According to r2SCAN+rVV10 on rev-vdW-DF2 geometries, an ordered monolayer of the thiol C11H22S (R-SH → RS* + H*, R = undec-10-enyl, H* on a surface anion) on HfO2(001) (monoclinic, clean surface) (2.53 molecules per square nanometre, with 2 in the computational cell) (remark: not checked against measurements; the surface may rebuild to a lower form; includes a rearrangement of the surface) has a ΔE_rxn per molecule (vs uncoated surface + gas, negative if favourable) of -2.60 eV.

At the r2SCAN+rVV10 on rev-vdW-DF2 geometries level, an ordered monolayer of C6H6O (R-OH → RO* + H*, R = phenyl, H* on a surface anion) on clean h-La2O3(0001) surface (4.99 molecules per square nanometre, with 2 in the computational cell) (remark: not checked against measurements; includes a rearrangement of the surface) shows a ΔE_rxn per molecule (vs uncoated surface + gas, negative if favourable) of -1.88 eV.

At the optB88-vdW on rev-vdW-DF2 geometries level, an ordered monolayer of the phosphonic acid C6H2F5O3P (R-PO(OH)2 → RPO3H* + H*, R = pentafluorophenyl, H* on a surface anion) on pristine AlN(10-10) (2.59 molecules per square nanometre, with 2 in the computational cell) (remark: not checked against measurements; protons moved, so the layer isn't quite the equation's product) shows a ΔE_rxn per molecule (vs uncoated surface + gas, negative if favourable) of -7.10 eV.

According to rev-vdW-DF2, an ordered monolayer of the alcohol C4H10O (R-OH → RO* + H*, R = butyl, H* on a surface anion) on bare monoclinic ZrO2(-111) (4.51 molecules per nm², 2 per cell) (remark: not checked against measurements; protons moved, so the layer isn't quite the equation's product) has a ΔE_rxn per molecule (vs uncoated surface + gas, negative if favourable) of -1.53 eV and a reaction energy per unit area relative to the uncoated surface and gas-phase molecules (negative = favorable) of -6.9 eV/nm².

At the rev-vdW-DF2 level, an ordered monolayer of the phosphonic acid C6H7O3P (R-PO(OH)2 → RPO3H* + ½ H2, R = phenyl) on Pt(111) (clean surface) (5 molecules per square nanometre, with 2 in the computational cell) (remark: not checked against measurements; includes a rearrangement of the surface) shows a ΔE_rxn per molecule (vs uncoated surface + gas, negative if favourable) of -1.15 eV and a reaction energy per unit area relative to the uncoated surface and gas-phase molecules (negative = favorable) of -5.7 eV/nm².

According to BEEF-vdW on rev-vdW-DF2 geometries, an ordered monolayer of the carboxylic acid C8H8O2 (R-COOH → RCOO* + H*, R = benzyl, H* on a surface anion) on WO3(001) (monoclinic, clean surface) (1.84 molecules per square nanometre, with 1 in the computational cell) (remark: not checked against measurements; protons moved, so the layer isn't quite the equation's product) has a ΔE_rxn per molecule (vs uncoated surface + gas, negative if favourable) of -1.08 eV.

According to rev-vdW-DF2, an ordered monolayer of the alcohol C8H18O (R-OH → RO* + H*, R = octyl, H* on a surface anion) on bare α-Al2O3(1-102) (4.11 molecules per nm², 1 per cell) (remark: not checked against measurements) has a ΔE_rxn per molecule (vs uncoated surface + gas, negative if favourable) of -2.42 eV and a reaction energy per unit area relative to the uncoated surface and gas-phase molecules (negative = favorable) of -10.0 eV/nm².

At the optB88-vdW on rev-vdW-DF2 geometries level, an ordered monolayer of the phosphonic acid C10H6F17O3P (R-PO(OH)2 → RPO3H* + ½ H2, R = 1H,1H,2H,2H-perfluorodecyl) on Ta-terminated (0001) face of θ-TaN (2.69 molecules per square nanometre, with 1 in the computational cell) (remark: not checked against measurements; the uncoated surface has a lower, rebuilt form; a packing that reacted further is lower, so the layer may not last) shows a ΔE_rxn per molecule (vs uncoated surface + gas, negative if favourable) of -4.11 eV.

According to r2SCAN+rVV10 on rev-vdW-DF2 geometries, an ordered monolayer of the carboxylic acid C7HF5O2 (R-COOH → RCOO* + ½ H2, R = pentafluorophenyl) on pristine TiN(100) (3.74 molecules per square nanometre, with 2 in the computational cell) (remark: not checked against measurements) has a ΔE_rxn per molecule (vs uncoated surface + gas, negative if favourable) of -3.08 eV and a work function Φ of the uncoated substrate of 2.80 eV.

At the rev-vdW-DF2 level, an ordered monolayer of the sulfonic acid C6H6O3S (R-SO3H → RSO3* + H*, R = phenyl, H* on a surface anion) on pristine GaN(10-10) (2.43 molecules per square nanometre, with 2 in the computational cell) (remark: not checked against measurements) shows a ΔE_rxn per molecule (vs uncoated surface + gas, negative if favourable) of -3.98 eV and a reaction energy per unit area relative to the uncoated surface and gas-phase molecules (negative = favorable) of -9.7 eV/nm².

At the BEEF-vdW on rev-vdW-DF2 geometries level, an ordered monolayer of the thiol C8H18S (R-SH → RS* + ½ H2, R = octyl) on pristine RuAl(110) (3.99 molecules per square nanometre, with 1 in the computational cell) (remark: not checked against measurements; r2SCAN+rVV10's magnetism here may be an artefact) shows a ΔE_rxn per molecule (vs uncoated surface + gas, negative if favourable) of -2.29 eV and a work function Φ of the uncoated substrate of 4.91 eV.

At the r2SCAN+rVV10 on rev-vdW-DF2 geometries level, an ordered monolayer of the aminosilane C22H49NSi (O-H* + R-SiMe2(NMe2) → O-SiMe2R* + HNMe2, R = octadecyl) on Si(111), with one OH on each top Si atom (3.13 molecules per square nanometre, with 2 in the computational cell) (remark: not checked against measurements) shows a ΔE_rxn per molecule (vs uncoated surface + gas, negative if favourable) of -1.78 eV.

At the r2SCAN+rVV10 on rev-vdW-DF2 geometries level, an ordered monolayer of the carboxylic acid C12H22O2 (R-COOH → RCOO* + ½ H2, R = undec-10-enyl) on Ir(111) (clean surface) (5.24 molecules per square nanometre, with 1 in the computational cell) (remark: not checked against measurements; a thicker slab probably binds a little more strongly) shows a ΔE_rxn per molecule (vs uncoated surface + gas, negative if favourable) of -1.73 eV.

According to BEEF-vdW on rev-vdW-DF2 geometries, an ordered monolayer of the thiol C11H25NS (R-SH → RS* + ½ H2, R = 11-aminoundecyl) on bare Co(0001) (3.81 molecules per nm², 1 per cell) (remark: not checked against measurements) has a ΔE_rxn per molecule (vs uncoated surface + gas, negative if favourable) of -1.97 eV and a work function Φ of the uncoated substrate of 5.14 eV.

At the optB88-vdW on rev-vdW-DF2 geometries level, an ordered monolayer of the carboxylic acid C13H23F3O2 (R-COOH → RCOO* + ½ H2, R = 12,12,12-trifluorododecyl) on W(110) (clean surface) (4.04 molecules per square nanometre, with 2 in the computational cell) (remark: not checked against measurements; a carboxylate has bent over, and binds through its carbon too) shows a ΔE_rxn per molecule (vs uncoated surface + gas, negative if favourable) of -3.57 eV.

At the rev-vdW-DF2 level, an ordered monolayer of the phosphonic acid C12H24F3O3P (R-PO(OH)2 → RPO3H* + ½ H2, R = 12,12,12-trifluorododecyl) on bare Ag(111) (4.63 molecules per nm², 1 per cell) (remark: not checked against measurements) shows a ΔE_rxn per molecule (vs uncoated surface + gas, negative if favourable) of -2.01 eV, a reaction energy per unit area relative to the uncoated surface and gas-phase molecules (negative = favorable) of -9.3 eV/nm² and a work function Φ of the uncoated substrate of 4.77 eV.

According to optB88-vdW on rev-vdW-DF2 geometries, an ordered monolayer of the sulfonic acid C8H18O3S (R-SO3H → RSO3* + H*, R = octyl, H* on a surface anion) on pristine RuO2(110) (5.1 molecules per square nanometre, with 2 in the computational cell) (remark: not checked against measurements; r2SCAN+rVV10's magnetism here may be an artefact; not every molecule is bonded to the surface; protons moved, so the layer isn't quite the equation's product; without spin, though the layer may be magnetic) has a ΔE_rxn per molecule (vs uncoated surface + gas, negative if favourable) of -2.95 eV.

According to r2SCAN+rVV10 on rev-vdW-DF2 geometries, an ordered monolayer of the carboxylic acid C11H5F17O2 (R-COOH → RCOO* + ½ H2, R = 1H,1H,2H,2H-perfluorodecyl) on Au(111) (clean surface) (3.43 molecules per square nanometre, with 1 in the computational cell) (remark: not checked against measurements; without the herringbone reconstruction) has a ΔE_rxn per molecule (vs uncoated surface + gas, negative if favourable) of -0.69 eV and a work function Φ of the uncoated substrate of 5.28 eV.

According to rev-vdW-DF2, an ordered monolayer of the carboxylic acid C7H6O2 (R-COOH → RCOO* + ½ H2, R = phenyl) on bare TiC(100) (3.06 molecules per nm², 2 per cell) (remark: not checked against measurements) has a ΔE_rxn per molecule (vs uncoated surface + gas, negative if favourable) of -1.25 eV, a reaction energy per unit area relative to the uncoated surface and gas-phase molecules (negative = favorable) of -3.8 eV/nm² and a work function Φ of the uncoated substrate of 4.69 eV.

According to optB88-vdW on rev-vdW-DF2 geometries, an ordered monolayer of the amine C18H39N (R-NH2 → RNH2*, R = octadecyl) on unpassivated tetragonal W2N(001) slab with the β-Mo2N structure (3.64 molecules per square nanometre, with 2 in the computational cell) (remark: not checked against measurements; the uncoated surface has a lower, rebuilt form) has a ΔE_rxn per molecule (vs uncoated surface + gas, negative if favourable) of -3.46 eV.

At the rev-vdW-DF2 level, an ordered monolayer of the amine C8H19N (R-NH2 → RNH2*, R = octyl) on Ti(0001) (clean surface) (5.39 molecules per square nanometre, with 2 in the computational cell) (remark: not checked against measurements; r2SCAN+rVV10's magnetism here may be an artefact; without spin, though the layer may be magnetic) shows a ΔE_rxn per molecule (vs uncoated surface + gas, negative if favourable) of -1.53 eV and a reaction energy per unit area relative to the uncoated surface and gas-phase molecules (negative = favorable) of -8.2 eV/nm².

At the optB88-vdW on rev-vdW-DF2 geometries level, an ordered monolayer of the phosphonic acid C6H7O3P (R-PO(OH)2 → RPO3H* + ½ H2, R = phenyl) on bare Al(111) (3.63 molecules per nm², 1 per cell) (remark: not checked against measurements; a thicker slab binds a little more weakly) shows a ΔE_rxn per molecule (vs uncoated surface + gas, negative if favourable) of -3.14 eV.

According to rev-vdW-DF2, an ordered monolayer of the thiol C11H24S (R-SH → RS* + H*, R = undecyl, H* on a surface anion) on bare rutile TiO2(110) (2.61 molecules per nm², 1 per cell) (remark: not checked against measurements; sensitive to the slab's thickness) has a ΔE_rxn per molecule (vs uncoated surface + gas, negative if favourable) of -1.69 eV and a reaction energy per unit area relative to the uncoated surface and gas-phase molecules (negative = favorable) of -4.4 eV/nm².

At the r2SCAN+rVV10 on rev-vdW-DF2 geometries level, an ordered monolayer of the amine C8H19N (R-NH2 → RNH2*, R = octyl) on clean rutile SnO2(110) slab (2.33 molecules per square nanometre, with 1 in the computational cell) (remark: not checked against measurements; sensitive to the slab's thickness) shows a ΔE_rxn per molecule (vs uncoated surface + gas, negative if favourable) of -2.76 eV.